* glassy InGaZnO₄, In atom (bonded to 6 O at 2.10 to 2.24 Å), undefected host, quenched structure no. 3: r²SCAN with semicore states (remark: such values missed their lab check, which had only other elements; a learned potential made the glass) ¹¹⁵In NMR quadrupolar coupling parameter C_Q -152 MHz